First-principles data

## LaBiO2Te(100) surface (space group No. 107), 4.0 Å film
r2SCAN+D4 results
specific surface energy: 0.73 J m⁻²

## MnAu3, (0001) film, about 9 Å thick, with Pd for the outermost Au
GGA-PBEsol results
remark: doubtful
N(E) within ~0.2 eV of EF: 0.404 states/eV per atom
spin polarisation in the vicinity of the Fermi level: -13.44 %

## ordered Ge0.125Si0.875 (space group No. 160), neutral missing Si atom (VSi) (site 7 of 14), 48-atom cell, Ge-rich
MS-PBEl results
remark: doubtful: it includes the strain energy of another functional's geometry
defect formation enthalpy ΔHf: 3.16 eV

## Y3In4 (space group R-3)
MS-B86bl results
N(E) within ~0.4 eV of EF: 0.635 states/eV per atom

## Sc6Al2CO (space group No. 225), neutral missing Sc atom (VSc), 30-atom cell, from the pure elements
r2SCAN meta-GGA results
defect formation enthalpy ΔHf: 2.73 eV

## SnPt3S4Se4 (space group Cm), sheet, 1 layer
DFT-LDA results
remark: doubtful
electron affinity (EA): 5.09 eV

## Ti7Bi (space group I4/mmm)
DFT-LDA results
N(E) within ~0.4 eV of EF: 1.420 states/eV per atom

## Ca2LaIn9 (space group P4/mmm), Sr substituting for Ca, 1 in 4
HSE12 results
N(E) within ~0.4 eV of EF: 0.407 states/eV per atom

## NiMn (space group P2/m)
HSE06 hybrid DFT results
N(E) within ~0.4 eV of EF: 0.333 states/eV per atom
spin polarisation in the vicinity of the Fermi level: -36.36 %
highest spin magnetic moment among all atomic sites: 3.804 μB

## MoCo2Al (space group No. 123), neutral interstitial C (C_i), 32-atom cell
r2SCAN+rVV10 results
N(E) within ~0.4 eV of EF: 0.599 states/eV per atom

## L12 NbRu3 (space group Pm-3m), Pt substituting for Ru, 1 in 24
r2SCAN meta-GGA results
N(E) within ~0.4 eV of EF: 1.003 states/eV per atom

## GaAlBi2 (space group R3m), (11-20) surface, 9.0 Å film
r2SCAN meta-GGA results
mean nearest-neighbour distance: 2.741 Å
extent of the slab's atomic coordinates along the surface normal: 7.400 Å
smallest interatomic separation: 2.725 Å

## Hf4Zn5GaAl6 (space group No. 8), close pair
optB88-vdW results
remark: doubtful: the average over energy may be far from the value at the Fermi level itself, and can even change the other way
N(E) within ~0.4 eV of EF: 0.273 states/eV per atom

## HfSeHBr (space group No. 160), free-standing 2D crystal, 2 layers
HISS+SOC results
effective mass of electrons: 1.42 m_0

## VSe (space group No. 63), Au-for-vanadium substitution (Au_V), 1 in 16
HSE06 hybrid DFT results
remark: doubtful: it includes the strain energy of another functional's geometry
ΔE_sub: 4.23 eV

## CaPd2Au4 (space group No. 139), Zn-for-Pd substitution (ZnPd), 1 in 8
GGA-PBEsol results
ΔE_sub: -0.59 eV

## ScHfAg(010) surface (space group No. 62), 9.5 Å film
r2SCAN meta-GGA results
specific surface energy: 1.62 J m⁻²

## BaPdSi3(100) surface (space group No. 107), 8.7 Å film
r2SCAN meta-GGA results
specific surface energy: 0.79 J m⁻²

## scheelite-type SrWO4, Mn-for-W substitution (MnW), 1 in 8
r2SCAN meta-GGA results
remark: doubtful
calculated largest eigenvalue gap in the neighborhood of the Fermi level: 1.464 eV

## Ba2Ag6In(10-10) surface (space group No. 164), 10.9 Å film
r2SCAN meta-GGA results
calculated band gap: 0.00 eV

## HfTiAsP (space group P-3m1), (11-20) surface, 3.6 Å film
rev-vdW-DF2 results
N(E) within ~0.2 eV of EF: 0.564 states/eV per atom

## Mg4AlNbO8 (space group No. 216), neutral missing Nb atom (VNb), 56-atom cell, from the pure elements
SCAN+rVV10 results
remark: doubtful: it includes the strain energy of another functional's geometry
defect formation enthalpy ΔHf: 17.78 eV

## USbTe (space group No. 129), Re-for-U substitution (ReU), 1 in 8
PET-OMat-S (machine-learned potential) results
ΔE_sub: 3.92 eV

## In4GaAl3P8 (space group Cm), neutral P-on-In antisite (site 2 of 3), 32-atom cell, from the pure elements
GGA-PBEsol results
defect formation enthalpy ΔHf: 1.99 eV

## InGaAl2N4 (space group C2/m), neutral Ga-on-In antisite, 32-atom cell
HSE06 hybrid DFT results
calculated largest eigenvalue gap in the neighborhood of the Fermi level: 3.295 eV
calculated HOMO-LUMO gap: 3.295 eV

## alpha′-Ag3In (space group No. 221), Sr-for-Ag substitution (SrAg), 1 in 24
r2SCAN meta-GGA results
lattice parameter along the a axis: 4.244 Å
average of the 12 shortest interatomic distances from the doping site: 3.148 Å
relative variation of the volume per atom: 4.250 %

## TiFeIrGa(110) surface (space group No. 216), 10.5 Å film
MACE-MPA-0 (machine-learned potential) results
specific surface energy: 1.92 J m⁻²

## WPt6In (space group No. 123), neutral missing W atom (VW), 32-atom cell
r2SCAN meta-GGA results
N(E) within ~0.4 eV of EF: 0.511 states/eV per atom

## NbIr3 (space group Pm-3m), Re substituting for Nb, 1 in 8
PET-OMAD-S (machine-learned potential) results
ΔE_sub: 2.16 eV

## WPd12Sn3 (space group P4/mmm), neutral W-on-Sn antisite (site 2 of 2), 32-atom cell, from the pure elements
r2SCAN meta-GGA results
defect formation enthalpy ΔHf: 3.08 eV

## Nb2W2Mo(110) surface (space group No. 42), 6.5 Å film
HISS results
remark: doubtful: it includes the strain energy of another functional's geometry
specific surface energy: 3.63 J m⁻²

## Ag2SiTe3(010) surface (space group No. 36), 3.8 Å film
r2SCAN+D3(BJ)+SOC results
remark: doubtful: it includes the strain energy of another functional's geometry
specific surface energy: 0.32 J m⁻²